According to r2SCAN+rVV10, the reaction Hf(NMe2)4 → HfC8H24N4(H)* (in which the surface's O-H bond parts, with what it took from the surface in brackets; Hf(NMe2)4 = tetrakis(dimethylamido)hafnium) at a full inhibitor layer of FC6H4NH2 (bound by FC6H4NH2 + OH* → C6H5NF* + H2O; 3.3 per nm²), less one molecule per cell, on a-HfO$_2$ (6.7 OH/nm²) (supercell area of 1.19 nm²) (remark: not checked against measurements; one patch of a glass that a learned potential made) has an energy of the adsorbed products relative to the separated reactants of -1.51 eV. According to transition-state theory on optB88-vdW//r2SCAN+rVV10, the reaction [C4H9S]* + NiCp2 → C5H5* + [C4H9S]Ni(C5H5) (NiCp2 = bis(cyclopentadienyl)nickel) at a full inhibitor layer of butanethiol (bound by BuSH → C4H9S* + ½ H2; 5.6 per nm²) on clean (100)-oriented TiN surface (10 Pa gas pressure, 1.78 nm² cell) (remark: not checked against measurements; from a constrained structure, not a true saddle; the final products' energy is unknown; the reference layer relaxed to a lower form; with estimated vibrations) has a log10 of the net rate per site in s⁻¹ at 150 °C, for this reaction in the absence of competing ones of -58.7, a log10 of the net rate per site in s⁻¹ at 250 °C, for this reaction in the absence of competing ones of -47.4 and a log10 of the net rate per site in s⁻¹ at 350 °C, for this reaction in the absence of competing ones of -39.8. At the r2SCAN+rVV10 level, the reaction F* + Hf(MeCp)2Me(OMe) → OMe* + Hf(MeCp)2MeF (Hf(MeCp)2Me(OMe) = methoxo(methyl)bis(methylcyclopentadienyl)hafnium) on a-SiO$_2$ surface covered with fluorine at 4.1 atoms/nm² (supercell area of 1.45 nm²) (remark: this method missed its lab check on barriers; a higher saddle may lie on the way; an unconfirmed saddle; one patch of a glass that a learned potential made; the slab has a lower form) shows a ΔE‡ relative to the separated reactants of -0.26 eV. According to transition-state theory on r2SCAN+rVV10, the reaction [C4H9S]* + Mo(NtBu)2(NMe2)2 → NMe2* + [C4H9S]Mo(NtBu)2(NMe2) (Mo(NtBu)2(NMe2)2 = bis(tert-butylimido)bis(dimethylamido)molybdenum) at a full inhibitor layer of butanethiol (bound by BuSH → C4H9S* + ½ H2; 6.1 per nm²), less one molecule per cell, on bare tungsten(110) (10 Pa gas pressure, 1.48 nm² cell) (remark: not checked against measurements; from a constrained structure, not a true saddle; the reference layer relaxed to a lower form; with estimated vibrations) has a lg(A/s⁻¹) for the forward reaction of the adsorbed reactant, T = 250 °C of 9.3 and a log10 of the rate constant from the adsorbed state in s⁻¹ at 250 °C of -63.6. At the transition-state theory on rev-vdW-DF2//r2SCAN+rVV10 level, the reaction Ru(tmm)(CO)3 → Ru(tmm)(CO)2* + CO* (Ru(tmm)(CO)3 = tricarbonyl(trimethylenemethane)ruthenium) at a full inhibitor layer of butyl(dimethylamino)dimethylsilane (bound by SiMe2(nBu)(NMe2) → SiC8H20N* + ½ H2; 1.9 per nm²) on bare ruthenium(0001) (10 Pa gas pressure, 1.57 nm² cell) (remark: not checked against measurements; from a constrained structure, not a true saddle; the inhibitors move aside, over an unknown barrier; the rate leaves out the wait in a deeper state, so may be far too fast; the top may be a constrained point on the way into the layer; with estimated vibrations) shows an Arrhenius activation energy of the reaction from the adsorbed state at 250 °C of 0.32 eV, a log10 of the rate constant from the adsorbed state in s⁻¹ at 250 °C of 8.9, a log10 of the back-reaction rate constant in s⁻¹ at 250 °C of -17.7 and a log10 of the reaction probability per surface collision at 250 °C of -7.8.